First-principles data

## oP10-CrB4, absolute temperature 300 K
DFT (r2SCAN) results
heat-carrier mean free path (median): 120 nm
median phonon group velocity (heat-carrying modes): 7.0 km/s
median phonon scattering time for heat-carrying modes: 16 ps

## Ru2B3 (P63/mmc), at 600 K
DFT (r2SCAN) results
heat-carrier mean free path (median): 50 nm
median phonon group velocity (heat-carrying modes): 3.8 km/s
median phonon scattering time for heat-carrying modes: 13 ps

## cubic Zr3Pd3Sb4 (I-43d, #220), absolute temperature 600 K
DFT (r2SCAN) results
heat-carrier mean free path (median): 15 nm
median phonon group velocity (heat-carrying modes): 2.2 km/s
median phonon scattering time for heat-carrying modes: 6.2 ps

## Tb2SnS5 (Pbam), at 600 K
DFT (r2SCAN) results
heat-carrier mean free path (median): 13 nm
median phonon group velocity (heat-carrying modes): 2.4 km/s
median phonon scattering time for heat-carrying modes: 5.4 ps